Calculated properties

TiNiB in Cmcm, No. 63 was studied in PET-OMat-S (machine-learned potential), where its Hill-averaged shear modulus G_H equals 120.7 GPa, its Young's modulus (Voigt–Reuss–Hill average) equals 300.1 GPa, its Poisson's ratio ν_H in the Hill approximation equals 0.243, its polycrystalline longitudinal elastic wave velocity v_l equals 7.604 km s⁻¹, its polycrystalline transverse sound velocity equals 4.428 km s⁻¹ and its Debye characteristic temperature from elastic data equals 666.7 K.

Ca₂ScWS₃O₃ in P1, No. 1 was studied in PBEsol, where its Hill-averaged shear modulus G_H equals 27.07 GPa, its Young's modulus (Voigt–Reuss–Hill average) equals 72.31 GPa, its Poisson's ratio ν_H in the Hill approximation equals 0.336, its polycrystalline longitudinal elastic wave velocity v_l equals 4.945 km s⁻¹, its polycrystalline transverse sound velocity equals 2.460 km s⁻¹ and its Debye characteristic temperature from elastic data equals 320.8 K.

Within PET-OMat-S (machine-learned potential), LuRuSn in P4/nmm, No. 129 is found to have a Hill-averaged shear modulus G_H of 28.83 GPa, a Young's modulus (Voigt–Reuss–Hill average) of 77.32 GPa, an elastic stiffness constant C11 of 149.6 GPa, an elastic stiffness constant C12 of 59.04 GPa, an elastic stiffness constant C13 of 46.28 GPa and an elastic stiffness constant C33 of 130.1 GPa.

Within MACE-MPA-0 (machine-learned potential), PtPd₅GeSi₂ in Amm2, No. 38 is found to have a Hill-averaged shear modulus G_H of 43.58 GPa, a Young's modulus (Voigt–Reuss–Hill average) of 120.5 GPa, a Poisson's ratio ν_H in the Hill approximation of 0.383, a polycrystalline longitudinal elastic wave velocity v_l of 4.662 km s⁻¹, a polycrystalline transverse sound velocity of 2.031 km s⁻¹ and a Debye characteristic temperature from elastic data of 277.2 K.

Zr8Co2FeNi in P422 was studied in PET-OMat-S (machine-learned potential), where its Hill-averaged shear modulus G_H equals 17.37 GPa, its Young's modulus (Voigt–Reuss–Hill average) equals 49.56 GPa, its elastic stiffness constant C11 equals 140.4 GPa, its elastic stiffness constant C12 equals 127.8 GPa, its elastic stiffness constant C13 equals 88.06 GPa and its elastic stiffness constant C33 equals 134.5 GPa.

Ba₂Cd₂Au₄ZnAg in C222, No. 21 was studied in MACE-MPA-0 (machine-learned potential), where its Hill-averaged shear modulus G_H equals 14.96 GPa, its Young's modulus (Voigt–Reuss–Hill average) equals 40.66 GPa, its highest Γ-point phonon frequency of the simulation cell equals 126.3 cm⁻¹, its mixing enthalpy with respect to I4̄m2 BaCdAu₂Ag and I4̄m2 BaCdAu₂Zn equals -4.474 meV atom⁻¹, its Poisson's ratio ν_H in the Hill approximation equals 0.359 and its polycrystalline longitudinal elastic wave velocity v_l equals 2.677 km s⁻¹.

Within PET-OMAD-S (machine-learned potential), CaCd₂In in Fm3̄m, No. 225 is found to have a Hill-averaged shear modulus G_H of 10.79 GPa, a Young's modulus (Voigt–Reuss–Hill average) of 29.85 GPa, an elastic stiffness constant C11 of 46.69 GPa, an elastic stiffness constant C12 of 40.64 GPa, an elastic stiffness constant C44 of 23.39 GPa and a Poisson's ratio ν_H in the Hill approximation of 0.383.

Within PBEsol, Ga₂In₂As₃Sb in Fmm2, No. 42 is found to have a Hill-averaged shear modulus G_H of 29.92 GPa, a Young's modulus (Voigt–Reuss–Hill average) of 76.39 GPa, a highest Γ-point phonon frequency of the simulation cell of 238.3 cm⁻¹, a Poisson's ratio ν_H in the Hill approximation of 0.277, a Vickers hardness H_V from an empirical formula of 4.518 GPa and a polycrystalline longitudinal elastic wave velocity v_l of 4.181 km s⁻¹.

Mo₄TeSSe₆ in Cm, No. 8 was studied in MACE-MPA-0+D3(BJ) (machine-learned potential), where its Hill-averaged shear modulus G_H equals 31.29 GPa, its Young's modulus (Voigt–Reuss–Hill average) equals 78.41 GPa, its highest Γ-point phonon frequency of the simulation cell equals 390.0 cm⁻¹, its mixing enthalpy with respect to C2/m Mo₂SSe₃ and C2/m Mo₂TeSe₃ equals 1.307 meV atom⁻¹ and its Poisson's ratio ν_H in the Hill approximation equals 0.253.

Within PET-OMAD-S (machine-learned potential), HgZn5Se2Te4 in P3m1 is found to have a Hill-averaged shear modulus G_H of 21.19 GPa, a Young's modulus (Voigt–Reuss–Hill average) of 55.76 GPa, an elastic stiffness constant C11 of 79.03 GPa, an elastic stiffness constant C12 of 38.54 GPa, an elastic stiffness constant C13 of 30.48 GPa and an elastic stiffness constant C33 of 96.59 GPa.

GaScAl₂N₄ in Cm, No. 8 was studied in MACE-MPA-0 (machine-learned potential), where its Hill-averaged shear modulus G_H equals 119.2 GPa, its Young's modulus (Voigt–Reuss–Hill average) equals 302.5 GPa, its highest Γ-point phonon frequency of the simulation cell equals 655.3 cm⁻¹, its mixing enthalpy with respect to C2/m GaAl₃N₄ and C2/m GaSc₃N₄ equals 44.29 meV atom⁻¹, its Poisson's ratio ν_H in the Hill approximation equals 0.269 and its polycrystalline longitudinal elastic wave velocity v_l equals 8.814 km s⁻¹.

Within MACE-MPA-0 (machine-learned potential), ordered MgS₀.₆Te₀.₄ in I4̄m2, No. 119 is found to have a Hill-averaged shear modulus G_H of 15.59 GPa, a Young's modulus (Voigt–Reuss–Hill average) of 42.14 GPa, an elastic stiffness constant C11 of 73.89 GPa, an elastic stiffness constant C12 of 28.85 GPa, an elastic stiffness constant C13 of 41.88 GPa and an elastic stiffness constant C33 of 54.52 GPa.

Within PET-OMat-S (machine-learned potential), HgHfN₂ in R3̄m, No. 166 is found to have a Hill-averaged shear modulus G_H of 41.12 GPa, a Young's modulus (Voigt–Reuss–Hill average) of 113.0 GPa, an elastic stiffness constant C11 of 243.7 GPa, an elastic stiffness constant C12 of 72.27 GPa, an elastic stiffness constant C13 of 80.03 GPa and an elastic stiffness constant C33 of 437.4 GPa.

Within Stillinger-Weber (force field), Zn6STe5 in C222 is found to have a Hill-averaged shear modulus G_H of 25.11 GPa, a Young's modulus (Voigt–Reuss–Hill average) of 66.93 GPa, a Poisson's ratio ν_H in the Hill approximation of 0.333, a polycrystalline longitudinal elastic wave velocity v_l of 4.273 km s⁻¹, a polycrystalline transverse sound velocity of 2.140 km s⁻¹ and a Debye characteristic temperature from elastic data of 238.8 K.

BaMgBiH in P4/nmm, No. 129 was studied in SevenNet-l3i5 (machine-learned potential), where its Hill-averaged shear modulus G_H equals 12.82 GPa, its Young's modulus (Voigt–Reuss–Hill average) equals 33.73 GPa, its elastic stiffness constant C11 equals 56.00 GPa, its elastic stiffness constant C12 equals 18.86 GPa, its elastic stiffness constant C13 equals 21.79 GPa and its elastic stiffness constant C33 equals 40.29 GPa.

Within PET-OMAD-S (machine-learned potential), RhCuAl₆ in Fm3̄m, No. 225 is found to have a Hill-averaged shear modulus G_H of 29.34 GPa, a Young's modulus (Voigt–Reuss–Hill average) of 81.68 GPa, an elastic stiffness constant C11 of 183.3 GPa, an elastic stiffness constant C12 of 97.51 GPa, an elastic stiffness constant C44 of 22.64 GPa and a Poisson's ratio ν_H in the Hill approximation of 0.392.

NaBeSb in P4/nmm, No. 129 was studied in PET-OMat-S+D3(BJ) (machine-learned potential), where its Hill-averaged shear modulus G_H equals 20.90 GPa, its Young's modulus (Voigt–Reuss–Hill average) equals 53.91 GPa, its elastic stiffness constant C11 equals 89.83 GPa, its elastic stiffness constant C12 equals 21.93 GPa, its elastic stiffness constant C13 equals 25.05 GPa and its elastic stiffness constant C33 equals 64.79 GPa.

Within PET-OMat-S (machine-learned potential), SrCa2In2As4 in C2/m is found to have a Hill-averaged shear modulus G_H of 20.76 GPa, a Young's modulus (Voigt–Reuss–Hill average) of 51.87 GPa, a highest Γ-point phonon frequency of the simulation cell of 210.1 cm⁻¹, a mixing enthalpy with respect to C2/m Sr₃In₂As₄ and C2/m Ca₃In₂As₄ of 5.980 meV atom⁻¹, a Poisson's ratio ν_H in the Hill approximation of 0.249 and a polycrystalline longitudinal elastic wave velocity v_l of 3.798 km s⁻¹.

Within PBEsol, LiCdAs in P6₃mc, No. 186 is found to have a Hill-averaged shear modulus G_H of 24.21 GPa, a Young's modulus (Voigt–Reuss–Hill average) of 62.77 GPa, an elastic stiffness constant C11 of 94.50 GPa, an elastic stiffness constant C12 of 46.11 GPa, an elastic stiffness constant C13 of 26.93 GPa and an elastic stiffness constant C33 of 79.24 GPa.

ordered PbGe₀.₅Si₃.₅ in R3m, No. 160 was studied in PET-OMAD-S (machine-learned potential), where its Hill-averaged shear modulus G_H equals 29.71 GPa, its Young's modulus (Voigt–Reuss–Hill average) equals 77.29 GPa, its elastic stiffness constant C11 equals 109.0 GPa, its elastic stiffness constant C12 equals 42.93 GPa, its elastic stiffness constant C13 equals 38.82 GPa and its elastic stiffness constant C33 equals 122.8 GPa.

Within PET-MAD-S 1.6 (machine-learned potential), Y₃Sc₂AlN₆ in P4/mmm, No. 123 is found to have a Hill-averaged shear modulus G_H of 135.4 GPa, a Young's modulus (Voigt–Reuss–Hill average) of 317.9 GPa, an elastic stiffness constant C11 of 339.5 GPa, an elastic stiffness constant C12 of 68.32 GPa, an elastic stiffness constant C13 of 75.14 GPa and an elastic stiffness constant C33 of 347.0 GPa.

CsRbZnS in F-43m was studied in PET-OMat-S (machine-learned potential), where its Hill-averaged shear modulus G_H equals 6.21 GPa, its Young's modulus (Voigt–Reuss–Hill average) equals 16.25 GPa, its Poisson's ratio ν_H in the Hill approximation equals 0.308, its polycrystalline longitudinal elastic wave velocity v_l equals 2.482 km s⁻¹, its polycrystalline transverse sound velocity equals 1.306 km s⁻¹ and its Debye characteristic temperature from elastic data equals 131.7 K.

Within SevenNet-0 (machine-learned potential), HfZrN2 in P-3m1 is found to have a Hill-averaged shear modulus G_H of 106.3 GPa, a Young's modulus (Voigt–Reuss–Hill average) of 280.6 GPa, an elastic stiffness constant C11 of 387.7 GPa, an elastic stiffness constant C12 of 193.0 GPa, an elastic stiffness constant C13 of 174.8 GPa and an elastic stiffness constant C33 of 484.2 GPa.

Within vdW-DF-cx, barium hexafluorotitanate (BaTiF₆) in Fm3̄m, No. 225 is found to have a Hill-averaged shear modulus G_H of 15.44 GPa, a Young's modulus (Voigt–Reuss–Hill average) of 41.91 GPa, an elastic stiffness constant C11 of 126.2 GPa, an elastic stiffness constant C12 of 10.44 GPa and an elastic stiffness constant C44 of 3.51 GPa.